When the Si PKA in silicon(IV) oxide (SiO₂) (α-quartz phase, primary knock-on atom with 4 bonds to O, 180 atoms, T = 0 K, initial velocity along [-0.41 0.18 0.24 -1] at 51° to one of its bond vectors, aimed 1.2 Å off the O atom 1.1 Å ahead) is calculated with r2SCAN molecular dynamics (remark: not checked against measurements), the stored defect energy after relaxation (32.6 eV PKA) is 9.51 eV, the stored defect energy after relaxation (35.7 eV PKA) is 10.76 eV, the stored defect energy after relaxation (39.1 eV PKA) is 17.91 eV and the stored defect energy after relaxation (42.8 eV PKA) is 18.62 eV. We ran r2SCAN molecular dynamics on a recoiling O atom in InGaZnO4 (layered, Ga/Zn-ordered structure, axes b < a < c, bonded to 3 In and 1 Zn, 182-atom cell at 0 K, kicked along [-0.74 1 -0.52], 51° from pointing at a bonded neighbour, on a line that passes 0.7 Å from the Ga atom 3.8 Å ahead) (remark: not checked against measurements; may depend on the k-points and the cell's size) and found that its stored defect energy after relaxation (17.2 eV PKA) is 5.89 eV. When the N PKA in disilicon dinitride oxide (Si₂N₂O) (sinoite (c < b < a), bonded to 3 Si, 200-atom model, 0 K, kick ~3° from [010], 26° from aiming at a bonded neighbour, trajectory line 0.6 Å from the N atom 2.8 Å ahead, 27.1 eV knock-on, one trajectory) is calculated with PBEsol on r2SCAN geometries (remark: not checked against measurements), the stored defect energy after relaxation is 6.69 eV. We ran DFT-r2SCAN on the Hf PKA in hafnium(IV) oxide (HfO₂) (monoclinic baddeleyite, a < b < c, β = 99°, bonded to 7 O, 192-atom supercell at 0 K, recoil along [-0.66 0.46 -1], 10° from pointing at a bonded neighbour, impact parameter 0.4 Å to the O atom 2.2 Å ahead, single trajectory at 61.6 eV recoil energy) (remark: not checked against measurements) and found that its stored defect energy after relaxation is 12.94 eV.